Calculated properties

DFT-r2SCAN predicts that the neutral point defect V_Se in ScGeSe (P4/nmm, #129) (supercell size: 24 atoms) has a density of states N(E) averaged over approximately EF ± 0.4 eV of 0.288 states/eV per atom.
DFT-r2SCAN gives Ti5C4O (R-3m, #166) a density of states N(E) averaged over approximately EF ± 0.4 eV of 0.369 states/eV per atom.
DFT-r2SCAN gives the point defect Ga_Ti (12-fold site) in Ti5Te4 (I4/m, #87) (substituted fraction x = 1/15) a density of states N(E) averaged over approximately EF ± 0.4 eV of 0.752 states/eV per atom.
BLYP gives the point defect In_Sn (next to 1 Ge and 3 Sn) in Sn2GeSi (P6_3mc, #186) (substituted fraction x = 1/16) (remark: doubtful) a density of states N(E) averaged over approximately EF ± 0.4 eV of 0.188 states/eV per atom.
DFT (LDA) gives LaNiAl (P2_1/c, #14) a density of states N(E) averaged over approximately EF ± 0.4 eV of 0.612 states/eV per atom.
DFT-HSE06 gives Re substituting for Ir in NbIr (P4/mmm) (1 in 16) a density of states N(E) averaged over approximately EF ± 0.4 eV of 0.692 states/eV per atom.
DFT-PBEsol predicts that the point defect Zn_Mn in B2 NiMn (Pm-3m, #221) (with 6.25% zinc) has a density of states N(E) averaged over approximately EF ± 0.4 eV of 0.783 states/eV per atom, a spin polarisation of the electronic states near the Fermi level of -39.03 %, a total spin moment per cell of 64.34 Bohr magnetons and a largest atomic spin magnetic moment of 3.420 Bohr magnetons.
DFT-r2SCAN predicts that the point defect Na_Al in WAl12 (Im-3, #204) (substituted fraction x = 1/24) has a density of states N(E) averaged over approximately EF ± 0.4 eV of 0.364 states/eV per atom.
HSE06+D3(BJ) gives the neutral point defect V_Sb (site 3 of 5) in Sb10Se3 (R-3m, #166) (supercell size: 52 atoms) a density of states N(E) averaged over approximately EF ± 0.4 eV of 0.175 states/eV per atom.
DFT-HSE06 predicts that a neutral Pd vacancy in Hf2Pd (Fd-3m) (24-atom cell) has a density of states N(E) averaged over approximately EF ± 0.4 eV of 0.716 states/eV per atom.
DFT-r2SCAN gives the neutral point defect V_Ge (site 3 of 7) in Sn3Ge7 (Imm2, #44) (supercell size: 30 atoms) a density of states N(E) averaged over approximately EF ± 0.4 eV of 0.218 states/eV per atom.
DFT-r2SCAN gives Sr2Zn7In (P-4m2, #115) a density of states N(E) averaged over approximately EF ± 0.4 eV of 0.446 states/eV per atom.
DFT-PBEsol gives a neutral Y vacancy (next to 3 Pt and 3 Se) in Y8Pt3PSe4 (R-3m) (32-atom cell) a density of states N(E) averaged over approximately EF ± 0.4 eV of 0.582 states/eV per atom.
HSE12s predicts that the neutral point defect V_Ag (next to 2 Ag, 2 Au and 8 Pd) in Pd4Au2Ag (P1, #1) (supercell size: 28 atoms) has a density of states N(E) averaged over approximately EF ± 0.4 eV of 0.682 states/eV per atom.
DFT-r2SCAN gives the point defect Au_Ni in NbNi2Al (P4/mmm, #123) (with 5% gold) a density of states N(E) averaged over approximately EF ± 0.4 eV of 0.670 states/eV per atom.
DFT-r2SCAN predicts that Ti4NbCN4 (R3m, #160) has a density of states N(E) averaged over approximately EF ± 0.4 eV of 0.373 states/eV per atom.
AM05 predicts that the point defect Os_Ru in La3Ru (Pnma, #62) (substituted fraction x = 1/8) has a density of states N(E) averaged over approximately EF ± 0.4 eV of 1.148 states/eV per atom.
r²SCAN+D3(BJ) gives V substituting for Pd in TiPd2 (I4/mmm) (1 in 18) a density of states N(E) averaged over approximately EF ± 0.4 eV of 0.581 states/eV per atom, a spin polarisation of the electronic states near the Fermi level of 4.57 %, a total spin moment per cell of 3.072 Bohr magnetons and a largest atomic spin magnetic moment of 2.311 Bohr magnetons.
DFT-PBEsol predicts that the point defect Al_Co in IrCoGa2 (P4/mmm, #123) (substituted fraction x = 1/8) has a density of states N(E) averaged over approximately EF ± 0.4 eV of 0.440 states/eV per atom, a spin polarisation of the electronic states near the Fermi level of 6.53 % and a largest atomic spin magnetic moment of 0.509 Bohr magnetons.
HISS gives the point defect Pb_Ga in LaRhGa (P4/nmm, #129) (substituted fraction x = 1/8) a density of states N(E) averaged over approximately EF ± 0.4 eV of 0.528 states/eV per atom.
DFT-PBEsol gives Ir substituting for Co (next to 4 Co and 8 Fe) in MnFe5Co2Ni2 (P4mm) (10% Ir) (remark: doubtful) a density of states N(E) averaged over approximately EF ± 0.4 eV of 1.260 states/eV per atom, a spin polarisation of the electronic states near the Fermi level of 8.11 %, a total spin moment per cell of 54.86 Bohr magnetons and a largest atomic spin magnetic moment of 2.322 Bohr magnetons.
DFT-r2SCAN gives Mo substituting for Cr in Cr2B (I4/mcm) (1 in 16) a density of states N(E) averaged over approximately EF ± 0.4 eV of 0.748 states/eV per atom.
DFT-r2SCAN gives YbGdCu4 (I-4m2) (remark: 4f moments left out) a density of states N(E) averaged over approximately EF ± 0.4 eV of 0.629 states/eV per atom, a spin polarisation of the electronic states near the Fermi level of 3.55 % and a largest atomic spin magnetic moment of 6.890 Bohr magnetons.
DFT-HSE06 predicts that the neutral point defect V_Pd in Pt5Pd2Zn (C2/m, #12) (supercell size: 32 atoms) has a density of states N(E) averaged over approximately EF ± 0.4 eV of 0.689 states/eV per atom.